First-principles data

| formula | symmetry | case | method | remark | result |
|---|---|---|---|---|---|
| am-In2O3 | - | O atom (bonded to 3 In; 3.67 Å from the defect) at interstitial H (charge +1; as a hydroxyl; nearest metals In at 2.6 Å, In at 2.6 Å, In at 2.9 Å, In at 3.0 Å and In at 3.2 Å) | r²SCAN | not checked against measurements; a learned potential made the glass; without the cell's charged background, about 0.2 eV higher per unit of positive charge; with the core hole its sign may differ | O 1s binding energy shift in the initial-state approximation, relative to the O mean in the pristine film -0.24 eV; initial-state O 1s core-level binding energy shift relative to the same atom in the defect-free structure 0.24 eV |
| aluminum (Al) | Fm-3m | pulled along [111] under a steady isostatic pressure of 8 GPa, otherwise free to deform, stress and strain zeroed after pressurization | r²SCAN | - | transverse strain ε_[1-10] under an applied tensile strain of 1% -0.3 %; transverse strain ε_[1-10] under an applied tensile strain of 2.5% -0.6 %; transverse strain ε_[1-10] under an applied tensile strain of 5% -1.1 %; transverse strain ε_[1-10] under an applied tensile strain of 7.5% -1.6 %; transverse strain ε_[1-10] under an applied tensile strain of 10% -1.9 %; transverse strain ε_[1-10] under an applied tensile strain of 12.5% -2.3 % |
| amorphous Si3N4 with 4.3 NH2 and 4.3 NH per nm² | - | reaction Mo(CO)6 → MoC6O6(NH2)* (in which the surface's Si-N bond parts, with what it took from the surface in brackets) at a full inhibitor layer of methanesulfonic acid (bound by MeSO3H + NH2* → CH3SO3* + NH3; 3.4 per nm²), less one molecule per cell,, 1.16 nm² cell | r2SCAN+rVV10 | not checked against measurements; its edge-sharing tetrahedra may be unusually reactive; one patch of a glass that a learned potential made; the slab has a lower form | E_TS relative to the separated reactants 1.36 eV; activation barrier relative to the adsorbed state 2.06 eV; ΔE_TS, inhibited minus uninhibited surface, each at its best site 0.37 eV; ΔE_r for forming the adsorbed products from the non-interacting reactants 0.21 eV |
| (Ca, Si) co-doped layered hexagonal AlN with 8.33% Ca and 8.33% Si on the cation sites, layers held flat | - | lattice-matched in plane to wurtzite (0001), biaxially strained by +3%, one SQS supercell (Al40Ca4Si4N48) | r2SCAN+rVV10 | - | mean atomic charge of Al from Bader analysis 2.52 e; mean atomic charge of Ca from Bader analysis 1.36 e; mean atomic charge of Si from Bader analysis 3.16 e; mean atomic charge of N from Bader analysis -2.48 e |
| gaseous InCl(OH2) | - | name: aquachloroindium | ωB97M-V//ωB97X-D3(BJ) | - | In 5p contribution to the orbital occupied by the extra electron in the fragmented anion 92 %; root-mean-square (RMS) radius of the attached electron's orbital in the fragmented anion 2.6 angstrom |
| CHNH adsorbate on Si-terminated RhSi(011) with the MnP structure (lattice axes b < a < c) | - | - | r2SCAN+rVV10//rev-vdW-DF2 | the same calculation in rev-vdW-DF2 missed its lab check | formation energy (gas-phase references: CH4, NH3, H2) 1.43 eV |
| clean α-Al2O3(0001) slab | - | surface Al atom (bonded to 3 O; level with the surface's top heavy atom; one of 7 alike) | r2SCAN+rVV10 | - | interatomic distance between bonded Al and O atoms 1.69 angstrom |
| Co(0001) with adsorbed CH3C(O)NCH | - | - | optB88-vdW//rev-vdW-DF2 | the same calculation in rev-vdW-DF2 missed its lab check | E_f (vs. CH4(g), NH3(g), H2O(g), H2(g)) 3.16 eV |